Q: What does r2SCAN + SOC give for electrons in Sc2GeO5 in C2/c?
A: The 600 K Seebeck coefficient when doped to 1e+18 carriers per cubic centimeter is -709 μV/K, the 600 K Seebeck coefficient when doped to 1e+19 carriers per cubic centimeter is -512 μV/K, the 600 K Seebeck coefficient when doped to 1e+20 carriers per cubic centimeter is -319 μV/K and the 600 K Seebeck coefficient when doped to 1e+21 carriers per cubic centimeter is -150 μV/K.